Formula & Symmetry & System & Theory & Calculated band gap [eV] & observed \\
\hline
InBN$_2$ & No. 166 & - & PBEsol & 0.45 & - \\
baddeleyite-type TiO2 & P21/c & -1.5% biaxial strain in the (010) plane & revPBE & 2.13 & unstrained TiO2 (phase not stated): band gap = 3.0 eV (298 K) \\